Within DFT (r2SCAN), Na2NiCoO4 (C2/c) is found to have an enthalpy of formation of -1.5 eV per atom.